In-doped tetragonal (P42/nmc) ZrO<sub>2</sub> with In on 6.25% of cation sites and compensating vacancies on 1.56% of O sites (clamped to the polar phase's (111) plane at 0% biaxial strain, in its own lowest orientation, one quasi-random Zr30In2O63 cell) was studied in r2SCAN+rVV10, where its average QTAIM atomic charge of In equals 2.01 e, its average QTAIM atomic charge of Zr equals 2.69 e and its average QTAIM atomic charge of O equals -1.35 e.